DFT results

Formula, Symmetry, Case, Functional, Remark, Result
triclinic Al2ZnTeSe3, P1, positive charge carriers (holes), HSE06+SOC, -, Seebeck coefficient at 600 K (doping 1e+18 per cm³) 671 μV/K; Seebeck coefficient at 600 K (doping 1e+19 per cm³) 474 μV/K; Seebeck coefficient at 600 K (doping 1e+20 per cm³) 283 μV/K; Seebeck coefficient at 600 K (doping 1e+21 per cm³) 114 μV/K
orthorhombic CrBa3O6, Cmc21, positive charge carriers (holes), r²SCAN+SOC, "The undoped crystal's own electrons and holes change the coefficient by 10 μV/K or more up to 10¹⁸ per cm³ at 600 K and up to 10¹⁹ at 900 K, and the second set's often at heavier doping and lower temperature too. Those values hang on the gap, and on giving electrons and holes the same relaxation time. r2SCAN usually makes a gap too narrow. HSE06 gives these bands a gap of 1.86 eV", Seebeck coefficient at 600 K (doping 1e+18 per cm³) 709 μV/K; Seebeck coefficient at 600 K (doping 1e+19 per cm³) 523 μV/K; Seebeck coefficient at 600 K (doping 1e+20 per cm³) 323 μV/K; Seebeck coefficient at 600 K (doping 1e+21 per cm³) 111 μV/K
tetragonal Ga2GeS, I-42d, CB electrons, r²SCAN+SOC, -, Seebeck coefficient at 600 K (doping 1e+18 per cm³) -292 μV/K; Seebeck coefficient at 600 K (doping 1e+19 per cm³) -143 μV/K; Seebeck coefficient at 600 K (doping 1e+20 per cm³) -132 μV/K
tetragonal ordered Mg0.75Cd0.25Te, P-4m2, CB electrons, r²SCAN+SOC, -, Seebeck coefficient at 600 K (doping 1e+18 per cm³) -372 μV/K; Seebeck coefficient at 600 K (doping 1e+19 per cm³) -186 μV/K; Seebeck coefficient at 600 K (doping 1e+20 per cm³) -63 μV/K
Ca2SiB2O7, P-421m, electrons, r²SCAN+SOC, -, Seebeck coefficient at 600 K (doping 1e+18 per cm³) -520 μV/K; Seebeck coefficient at 600 K (doping 1e+19 per cm³) -324 μV/K; Seebeck coefficient at 600 K (doping 1e+20 per cm³) -146 μV/K; Seebeck coefficient at 600 K (doping 1e+21 per cm³) -49 μV/K
Bi2ZnO4, C2/m, holes, r²SCAN+SOC, -, Seebeck coefficient at 600 K (doping 1e+18 per cm³) 611 μV/K; Seebeck coefficient at 600 K (doping 1e+19 per cm³) 414 μV/K; Seebeck coefficient at 600 K (doping 1e+20 per cm³) 228 μV/K; Seebeck coefficient at 600 K (doping 1e+21 per cm³) 114 μV/K
tetragonal Rb4OBr2, I4/mmm, positive charge carriers (holes), HSE06+SOC, -, Seebeck coefficient at 600 K (doping 1e+18 per cm³) 756 μV/K; Seebeck coefficient at 600 K (doping 1e+19 per cm³) 558 μV/K; Seebeck coefficient at 600 K (doping 1e+20 per cm³) 360 μV/K; Seebeck coefficient at 600 K (doping 1e+21 per cm³) 162 μV/K
monoclinic InSb2S4Cl, C2/m, CB electrons, r²SCAN+SOC, -, Seebeck coefficient at 600 K (doping 1e+18 per cm³) -586 μV/K; Seebeck coefficient at 600 K (doping 1e+19 per cm³) -388 μV/K; Seebeck coefficient at 600 K (doping 1e+20 per cm³) -190 μV/K; Seebeck coefficient at 600 K (doping 1e+21 per cm³) -43 μV/K
zirconium nickel tin half-Heusler, -, positive charge carriers (holes), r²SCAN+SOC, "The undoped crystal's own electrons and holes change the coefficient by 10 μV/K or more up to 10¹⁸ per cm³ at 600 K and up to 10²⁰ at 900 K, and the second set's often at heavier doping and lower temperature too. Those values, of which some even have their sign reversed, hang on the gap, and on giving electrons and holes the same relaxation time. HSE06 gives these bands a gap of 0.58 eV", Seebeck coefficient at 600 K (doping 1e+18 per cm³) 280 μV/K; Seebeck coefficient at 600 K (doping 1e+19 per cm³) 501 μV/K; Seebeck coefficient at 600 K (doping 1e+20 per cm³) 314 μV/K; Seebeck coefficient at 600 K (doping 1e+21 per cm³) 132 μV/K
triclinic K2GeSe3, P-1, positive charge carriers (holes), r²SCAN+SOC, -, Seebeck coefficient at 600 K (doping 1e+18 per cm³) 763 μV/K; Seebeck coefficient at 600 K (doping 1e+19 per cm³) 565 μV/K; Seebeck coefficient at 600 K (doping 1e+20 per cm³) 367 μV/K; Seebeck coefficient at 600 K (doping 1e+21 per cm³) 170 μV/K
Ag2P2O5F2, C2/c, electrons, r²SCAN+SOC, -, Seebeck coefficient at 600 K (doping 1e+18 per cm³) -494 μV/K; Seebeck coefficient at 600 K (doping 1e+19 per cm³) -298 μV/K; Seebeck coefficient at 600 K (doping 1e+20 per cm³) -124 μV/K
rhombohedral Ag6CaF8, R-3, positive charge carriers (holes), HSE06+SOC, "The holes are so heavy that they may hop rather than move in bands, which the calculation assumes", Seebeck coefficient at 600 K (doping 1e+18 per cm³) 833 μV/K; Seebeck coefficient at 600 K (doping 1e+19 per cm³) 635 μV/K; Seebeck coefficient at 600 K (doping 1e+20 per cm³) 436 μV/K; Seebeck coefficient at 600 K (doping 1e+21 per cm³) 237 μV/K
hexagonal Al3ScC3, P63/mmc, CB electrons, HSE06+SOC, -, Seebeck coefficient at 600 K (doping 1e+18 per cm³) -588 μV/K; Seebeck coefficient at 600 K (doping 1e+19 per cm³) -392 μV/K; Seebeck coefficient at 600 K (doping 1e+20 per cm³) -204 μV/K; Seebeck coefficient at 600 K (doping 1e+21 per cm³) -69 μV/K
monoclinic bismuth phosphate (BiPO4), P21/m, positive charge carriers (holes), r²SCAN+SOC, -, Seebeck coefficient at 600 K (doping 1e+18 per cm³) 683 μV/K; Seebeck coefficient at 600 K (doping 1e+19 per cm³) 485 μV/K; Seebeck coefficient at 600 K (doping 1e+20 per cm³) 293 μV/K; Seebeck coefficient at 600 K (doping 1e+21 per cm³) 141 μV/K
rhombohedral lithium niobate, R3c, CB electrons, r²SCAN+SOC, -, Seebeck coefficient at 600 K (doping 1e+18 per cm³) -820 μV/K; Seebeck coefficient at 600 K (doping 1e+19 per cm³) -622 μV/K; Seebeck coefficient at 600 K (doping 1e+20 per cm³) -424 μV/K; Seebeck coefficient at 600 K (doping 1e+21 per cm³) -229 μV/K
rhombohedral InGeTe3, R-3, positive charge carriers (holes), r²SCAN+SOC, "The undoped crystal's own electrons and holes change the coefficient by 10 μV/K or more up to 10¹⁹ per cm³ at 900 K, and the second set's often at heavier doping and lower temperature too. Those values hang on the gap, and on giving electrons and holes the same relaxation time. r2SCAN usually makes a gap too narrow. HSE06 gives these bands a gap of 0.95 eV", Seebeck coefficient at 600 K (doping 1e+18 per cm³) 586 μV/K; Seebeck coefficient at 600 K (doping 1e+19 per cm³) 397 μV/K; Seebeck coefficient at 600 K (doping 1e+20 per cm³) 224 μV/K; Seebeck coefficient at 600 K (doping 1e+21 per cm³) 93 μV/K